Calculated properties

HSE06 ΔSCF on r²SCAN+rVV10 geometries run on bare m-HfO2(-111) surface, surface Hf atom (bonded to 7 O, and to S of the adsorbate; 1.5 Å below the adsorbate-free surface's top heavy atom) beside reacted MeSH (split into CH3S (on Hf) and H (on O)), adsorbate coverage of 0.76 per nm² (remark: its lab check passed, but had no case like this; its calibration, in a metal, may not carry over; other products may be lower; less sure for a transition metal in a compound) finished: Hf 4f7/2 binding energy (referenced to the vacuum level of the adsorbate-free surface, calibrated to one measured line) = 21.64 eV
harmonic transition-state theory on rev-vdW-DF2 run on the reaction SiI3N(CH3)2* → SiI2N(CH3)2* + I* on Sc/Si-terminated ScSi(010) (axes c < a < b) (remark: this method missed its lab check on barriers; it probably has a faster way to split; no saddle, as the path falls straight to the products; a reactant or product has no intact minimum) finished: log10 of the backward rate constant in site⁻¹ s⁻¹ at 300 °C and unit coverages = -18.1
r²SCAN with HSE06 band edges run on Al8SbAs7 (F-43m), Cl on As's site, an ordered alloy, on the 24g site with 4 Al neighbours at a mean 2.47 Å finished: (2+/0) level relative to the valence band maximum = 0.94 eV, (2+/0) level's depth below the conduction band minimum = 0.71 eV
r²SCAN+rVV10 run on H2O2 over fluorinated c-Y2O3(111) (bixbyite, 3.1 F_br per nm²), molecular adsorbate, areal density 0.52 nm⁻² (remark: at best metastable, as a reacted form is lower in r2SCAN+rVV10) finished: net Bader charge of the adsorbate = -0.07 e, adsorbate-induced shift of the vacuum level = 0.32 eV
optB88-vdW//rev-vdW-DF2 run on reaction Ni(CH2CHCH2)(Cp)* → Ni(CH2CHCH2)* + (Cp)* on Ni-terminated δ-Ni2Si(100) (axes b < a < c) precovered with 7.6 H per nm², lateral cell area: 1.05 nm² (remark: the same calculation in rev-vdW-DF2 missed its lab check on clean surfaces' barriers; the layer rearranges into a higher form than its reference, and a lower one may exist) finished: TS energy vs. gas-phase reactant = -1.75 eV
DFT-HSE06 run on h-BN (P63/mmc), Al on B's site next to B on N's site, at the measured lattice, charge +3, spin 1/2, about Cs symmetry, nucleus: B with 3 N at 1.43 to 1.55 Å, 2.47 Å from the atom with the most spin finished: ¹¹B nuclear quadrupole coupling eQV_zz/h = 3.57 MHz, η_EFG = 0.61, spin density integrated over the atom's Voronoi cell = 0.027 electrons, Ns↑ − Ns↓ in the atom's PAW sphere = 0.002 electrons, p-orbital spin population in the atom's PAW sphere = 0.005 electrons
r²SCAN+rVV10 run on hydrogenated amorphous silicon carbide (SiC:H) with 42% H (modelled as Si40C44H60), reaction Si-H + H2S → Si-SH + H2 of one molecule with one Si-H bond, at one 1.49 Å bond picked for a low product, with the attacked Si bonded to 1 H and 3 C, and the leaving H to 1 Si (remark: not checked against measurements; the glass is a bond-switching model) finished: energy of the pre-reaction complex relative to the gas-phase molecule and the bare glass = 0.65 eV
DD-PBE0 on HSE06 geometries run on wurtzite AlN (P63mc), B on Al's site next to interstitial N, charge +1, spin 1, about Cs symmetry, nucleus: N with 1 N at 1.27 Å and 2 Al at 1.89 Å, part of the defect, 1.27 Å from the atom with the most spin (remark: the ground state is unsure) finished: a_iso(¹⁴N) = 8.71 MHz, ¹⁴N dipolar HFCC A_dip (A∥ = A_iso + 2A_dip) = 11.7 MHz, CQ(¹⁴N) = -1.89 MHz, spin density integrated over the atom's Voronoi cell = 0.743 electrons
LAK on r²SCAN geometries run on In-Ga-O in the amorphous phase (In:Ga at. ratio 1:5), H atom (neighbours Ga at 1.58 Å (which has 4 O); nearest O at 2.45 and 2.55 Å) at an O vacancy with one H 2.2 Å away (charge -1; as H on metal; the missing O was bonded to 3 Ga; the metals nearest to the vacant site are Ga at 1.5 Å, Ga at 1.6 Å, Ga at 2.2 Å, In at 3.2 Å and Ga at 3.4 Å) (remark: such values missed their lab check, which had only other elements; a learned potential made the glass; metals trap two of the electrons, and in HSE06 such forms are almost never as stable as charge +1) finished: ²H quadrupole coupling C_Q (eQV_zz/h) = 0.069 MHz, quadrupolar asymmetry = 0.12
DFT-PBEsol run on rutile cell of 16 TiO2 formula units in which 1 Lu and 1 Ta occupy Ti sites, minimum-energy arrangement among those tried, cell and ions relaxed to zero stress, Cm, a ≤ b along the undistorted rutile axes, single-domain state, fixed cell, 0 K (remark: the same calculation in r2SCAN+rVV10 missed its lab check; the rutile cell can't hold a distortion that may lower it; functionals disagree on how polar it is; undoped rutile TiO2 comes out much too soft) finished: static relative permittivity εr (lowest principal value) = 197, middle eigenvalue of the static dielectric tensor = 222, max. principal static k-value = 325
CCSD(T)//ωB97X-D3(BJ) run on dissociative electron ionisation of an isolated ZrF4(PH3) molecule giving neutral ZrF3(PH3), F⁺ and 2 outgoing electrons (remark: not checked against measurements) finished: thermodynamic energy threshold E_thr at 0 K = 24.11 eV
ωB97M-V/SMD//B3LYP-D4 with no outer waters run on [Ge(C9H6NO)(OH)3] in water, trigonal bipyramidal, singlet, ligand bound by 1 phenolic O and 1 ring N; ligand, in any protonation state: 8-hydroxyquinolinate finished: energy of the highest occupied molecular orbital = -8.416 eV, LUMO energy (may be a diffuse state) = -0.178 eV, continuum solvation energy = -84.5 kJ/mol, net dipole moment = 6.61 D